compound, symmetry, method, computed electronic band gap [eV]
trigonal BeO6SiW, P312, DD-r2SCANH with spin-orbit coupling, 3.86